Computed values

Task: estimate the SevenNet-l3i5 (machine-learned potential) result for Cr2CoGa in Fm-3m (at 6 GPa).
Answer: volume 12 A^3/atom

Task: estimate the PBEsol result for wurtzite InAs in P63mc.
Answer: lattice parameter a 4.298 Å, lattice parameter c 7.062 Å, density 5.576 g cm⁻³ and mean NN distance 2.636 Å
In experiments on it, a = 4.274 Å (wurtzite). In experiments on InAs (F-43m), the density is 5.69 g/cm³.